First-principles data

RbIn2NpI6 in R3; r2SCAN+U; Np 5f electron count per atom (filled states) 4.2; centre of gravity of the occupied Np 5f states with respect to the top of the valence band -1.01 eV; I 5p electron count per atom (filled states) 5.3; centre of gravity of the occupied I 5p states with respect to the top of the valence band -2.15 eV
Sc₈Si₃Te₄S in No. 166; r²SCAN; (ρλ)_max (worst transport axis) 38.4 ×10⁻¹⁶ Ω m²
antiperovskite Ce₃InC; r²SCAN; magnetisation μ_0M 0.23 T; spin polarization of the density of states at the Fermi level 53 %
Zr3Co2Ge4 in C2/m; r²SCAN (remark: metallic, and in good metals electrons carry most of the heat); Pugh's ratio B/G 1.86; longitudinal wave speed c_L 5.68 km/s; sound velocity v_T (shear mode) 3.18 km/s; Debye velocity 3.54 km/s; θ_Debye 415 K; minimum lattice thermal conductivity 1.0 W m-1 K-1